Simulation summary

reaction C2H5* → CH3* + CH2* on C54-TiSi2(111) by non-spin-polarized r2SCAN+rVV10//rev-vdW-DF2 in VASP (remark: the same calculation in rev-vdW-DF2 missed its lab check; these minima needn't be the lowest) => forward activation energy from the local minimum immediately preceding the transition state 2.009 eV, reverse barrier from the local minimum just after the transition state 1.757 eV